First-principles data

PET-MAD-S 1.6+D3(BJ) (machine-learned potential) run on gallium monosulfide, freestanding sheet, two monolayers in the same orientation, sulfur above gallium finished: binding energy of the two layers = 0.299 J/m²
WC run on MnRuO3 in R3c finished: formation energy = -1.36 eV/atom
DFT (LDA) run on In3GaTe2S2 in P3m1 finished: calculated band gap = 0.31 eV
DFT (LDA) run on tantalum disulphide, freestanding sheet, two monolayers in the same orientation, sulfur above tantalum finished: work function = 5.34 eV
PET-MAD-S 1.6 (machine-learned potential) run on InGaSb2 in P3m1, superlattice period 3 + 3 finished: volume = 32.0 Å³/atom
DFT-PBE run on Ba3SrBi2 in Immm finished: formation energy = -0.80 eV/atom
rVV10 run on GeBi2SeTe3, sheet, two layers, turned 180°, Se over a deeper Te finished: lattice constant a = 4.327 Å, mean distance to the nearest neighbour = 3.018 Å, height between the outermost atoms = 25.60 Å, spacing of the two layers' centres = 14.24 Å
DFT-PBEsol run on BaSrPt2Al2 in Pmm2, 2 + 2 superlattice finished: volume = 25.5 Å³/atom